Within ωB97M-V//ωB97X-D3(BJ), the gas-phase dissociative electron attachment e⁻ + Li(allyl) → Li⁻ + allyl (remark: not checked against measurements) is found to have a thermochemical threshold E_th(0 K) of 1.75 eV.
Within HSE06 (partly with r²SCAN force constants) + T-matrix and Boltzmann transport, B on O's site in MgO (Fm-3m) (charge +3, B relaxed off the site, like an interstitial beside a vacancy, no free-carrier scattering, 1e20 defects/cm³) (remark: the same calculation in r2SCAN missed its lab check on dopants that give free carriers; the defect's scattering is probably a little low) is found to have an average phonon-defect relaxation rate 1/τ at 2 THz, force-constant change only of 9.4 ns⁻¹, an average phonon-defect relaxation rate 1/τ at 3 THz, force-constant change only of 47 ns⁻¹, an average phonon-defect relaxation rate 1/τ at 4 THz, force-constant change only of 160 ns⁻¹, an average phonon-defect relaxation rate 1/τ at 6 THz, force-constant change only of 240 ns⁻¹, an average phonon-defect relaxation rate 1/τ at 8 THz, force-constant change only of 230 ns⁻¹ and an average phonon-defect relaxation rate 1/τ at 12 THz, force-constant change only of 270 ns⁻¹.
the first intermediate in the aqueous cleavage of the Si-N bond of Si(NH2)3-NH2 (a cluster model of silicon nitride) by water (helped by acetic acid) (3 further explicit waters, etchant at 1 mol/L, associative path; at this point: adduct) was studied in B3LYP-D4/C-PCM, where its Si–N_LG distance (LG: leaving group) equals 1.996 angstrom, its interatomic distance between Si and O in the new bond equals 1.859 angstrom and its angle subtended at the central atom by the added group and the leaving group equals 179 degrees.
CH3CNCH2 on the Al-terminated (001) surface of θ-phase CuAl2 was studied in rev-vdW-DF2, where its shortest N–Al bond length between adsorbate and surface equals 2.00 angstrom, its shortest C–Al bond length between adsorbate and surface equals 2.07 angstrom, its d_max(C-H) within the adsorbate equals 1.11 angstrom, its d_max(C-N) within the adsorbate equals 1.42 angstrom and its internal C-C bond length of the adsorbate equals 1.52 angstrom.
Within harmonic transition-state theory on r²SCAN+rVV10//rev-vdW-DF2, Ta(CH3)Cl2(ads) → TaCl2(ads) + CH3(ads) on Al3Ta(110) with Al termination (remark: the same calculation in rev-vdW-DF2 missed its lab check on barriers) is found to have a log₁₀ of the forward rate constant k_f (s⁻¹) at 200 °C of 6.3, a log₁₀ of the forward rate constant k_f (s⁻¹) at 300 °C of 7.6, a log₁₀ of the forward rate constant k_f (s⁻¹) at 400 °C of 8.5 and a log10 of the reverse rate constant in s⁻¹ at 300 °C, per site at unit coverages of 8.7.
GaN with 33.3% cation-site In doping in the layered-hexagonal (h-BN-type) phase, layers held planar (epitaxially strained to the (0001) plane of the wurtzite phase at -1% biaxial strain, single Ga32In16N48 SQS) was studied in LDA (remark: not checked against measurements), where its lattice constant a equals 3.235 angstrom and its lattice constant c equals 5.413 angstrom.
Within CCSD(T)//ωB97X-D3(BJ), the gas-phase dissociative ionization e⁻ + CHClBr2 → CHBr2 + Cl⁺ + 2 e⁻ is found to have a thermochemical threshold E_th(0 K) of 16.05 eV.
the gas-phase dissociative ionization e⁻ + CaMe → Ca + CH3⁺ + 2 e⁻ was studied in ωB97M-V//ωB97X-D3(BJ) (remark: not checked against measurements), where its thermochemical threshold E_th(0 K) equals 11.13 eV.